Computed values

Formula & Space group & Method & Result \\
\hline
Ir$_{3}$Cu & Pm$\bar{3}$m & DFT-PBEsol & energy of mixing from Ir and Cu in the Fm-3m structure 232.7 meV/atom; Poisson's ratio (Hill average) 0.325; longitudinal speed of sound in a polycrystal 5.012 km/s; transverse speed of sound in a polycrystal 2.552 km/s; elastic Debye temperature 356.7 K \\
ordered W$_{0.5}$Mo$_{0.5}$Si$_{2}$ & Cmmm & PET-OMat-S (machine-learned potential) & bulk modulus 209 GPa \\